Computed values

crystal & symmetry & method & result \\
\hline
TaW$_{3}$GeSi$_{7}$ & P4mm & DFT-PBEsol & C$_{33}$ 506.3 GPa; C$_{44}$ 206.2 GPa; Poisson's ratio from the Hill-averaged bulk and shear moduli 0.192 \\
SrAgCu$_{2}$Sb$_{2}$ & P-3m1 & DFT-PBEsol & C$_{33}$ 70.64 GPa; C$_{44}$ 25.42 GPa; Poisson's ratio from the Hill-averaged bulk and shear moduli 0.377; polycrystalline longitudinal sound velocity 3.428 km/s; S-wave velocity of the polycrystalline material 1.522 km/s; elastic-constant Debye temperature T$_{D}$ 184.4 K \\
BaSc2S3 & P-3m1 & DFT-PBEsol & C$_{33}$ 135.7 GPa; C$_{44}$ 68.07 GPa; Poisson's ratio from the Hill-averaged bulk and shear moduli 0.261; polycrystalline longitudinal sound velocity 5.783 km/s; S-wave velocity of the polycrystalline material 3.291 km/s; elastic-constant Debye temperature T$_{D}$ 397.1 K \\
Y$_{4}$HfN$_{5}$ & I4/m & DFT-PBEsol & C$_{33}$ 400.7 GPa; C$_{44}$ 134.2 GPa; Poisson's ratio from the Hill-averaged bulk and shear moduli 0.201; polycrystalline longitudinal sound velocity 7.185 km/s; S-wave velocity of the polycrystalline material 4.394 km/s; elastic-constant Debye temperature T$_{D}$ 605.5 K \\
Hf$_{2}$NbB$_{6}$ & P6/mmm & DFT (r2SCAN) & C$_{33}$ 439.2 GPa; C$_{44}$ 253.2 GPa; Poisson's ratio from the Hill-averaged bulk and shear moduli 0.167; polycrystalline longitudinal sound velocity 7.694 km/s; S-wave velocity of the polycrystalline material 4.864 km/s; elastic-constant Debye temperature T$_{D}$ 748.9 K \\
Ir$_{2}$CoAl$_{4}$ & R-3m & DFT-PBEsol & C$_{33}$ 278.2 GPa; C$_{44}$ 63.63 GPa; Poisson's ratio from the Hill-averaged bulk and shear moduli 0.319; polycrystalline longitudinal sound velocity 5.556 km/s; S-wave velocity of the polycrystalline material 2.866 km/s; elastic-constant Debye temperature T$_{D}$ 394.4 K \\
CdSn$_{4}$Te$_{5}$ & I4 & DFT-PBEsol & C$_{33}$ 122.2 GPa; C$_{44}$ 14.15 GPa; Poisson's ratio from the Hill-averaged bulk and shear moduli 0.284; polycrystalline longitudinal sound velocity 3.464 km/s; S-wave velocity of the polycrystalline material 1.901 km/s; elastic-constant Debye temperature T$_{D}$ 202.7 K \\
SrFeCoSi2 & I-4m2 & DFT (r2SCAN) & C$_{33}$ 81.48 GPa; C$_{44}$ 73.32 GPa; Poisson's ratio from the Hill-averaged bulk and shear moduli 0.162; polycrystalline longitudinal sound velocity 5.759 km/s; S-wave velocity of the polycrystalline material 3.656 km/s; elastic-constant Debye temperature T$_{D}$ 468.1 K \\